## Rb5CuSe3 (space group P-62m)
PBE results
volume: 41 Å³/atom